First-principles data

PBEsol at r2SCAN's lattice run on m-hafnium(IV) oxide, N-on-O substitution paired with a vacancy on the O sublattice (N(O)–V(O)), charge +3, at a 3-fold site of O, C1 symmetry finished: length of the defect's N-O bond = 1.502 angstrom